formula & space group & theory & strong-absorption onset (α = 10 μm⁻¹) [eV] & 589 nm reflectivity [%] & refractive index at 589 nm & extinction coefficient k at 589 nm & refractive index at 193 nm & extinction coefficient k at 193 nm \\
\hline
triclinic Ag$_{2}$MgGeSe$_{4}$ & #1 & sX-LDA & 1.968 & 25.52 & 2.901 & 0.602 & 2.423 & 1.498 \\